Computed values

[DFT-LDA] yttrium germanide YGe₃ (space group Cmcm, orthorhombic): volume = 19.5 Å³ per atom
[r2SCAN meta-GGA] zirconium ruthenium boride ZrRuB (space group P6̄2m, hexagonal), (112̄0) surface: surface energy = 3.00 J/m²
[r2SCAN+U] radium copper oxide RaCuO₂ (space group P4₂/mmc, tetragonal): formation energy = -1.75 eV per atom
[r2SCAN meta-GGA] scandium titanium tungsten nitride Sc₃Ti₄WN₈ (space group R3̄m, rhombohedral), spin-paired calculation: density = 6.39 g/cm³, cohesive energy = 6.62 eV/atom, states at Fermi level = 0.385 per eV per atom
[r2SCAN meta-GGA] TiNi2Pt10Zn3 (space group P4/mmm): volume = 14.2 Å³ per atom
[r2SCAN+rVV10] K₂Pt₄Sn₃Te₄Y₂Zr₃ (space group I4̄m2, tetragonal): density = 7.52 g/cm³, cohesive energy = 5.30 eV/atom, states at Fermi level = 0.044 per eV per atom
[r2SCAN+rVV10] Al₂SeTe₂ (space group Cc, monoclinic): volume = 31.3 Å³ per atom
[r2SCAN+rVV10] sodium aluminum germanide Na₅Al₃₂Ge₄ (space group P4̄m2, tetragonal): density = 2.89 g/cm³, energy above competing phases = 36 meV/atom, cohesive energy = 3.50 eV/atom, states at Fermi level = 0.33 per eV per atom
[HSE06 hybrid DFT] CrCsGeS₃Se (space group R3̄, rhombohedral): computed least direct gap = 2.39 eV, computed band gap with spin-orbit coupling = 2.35 eV
[r2SCAN meta-GGA] Ga12O17 (space group C2/m): density = 5.89 g/cm³, energy above competing phases = 31 meV/atom, cohesive energy = 4.85 eV/atom
[r2SCAN+D4] SbSeBr (space group P21/m), (001) surface: surface energy = 0.19 J/m²
[HSE06 hybrid DFT] calcium titanium oxide Ca₄Ti₃O₁₀ (space group Pmc2₁, orthorhombic): computed least direct gap = 4.06 eV, density = 3.90 g/cm³, energy above competing phases = 17 meV/atom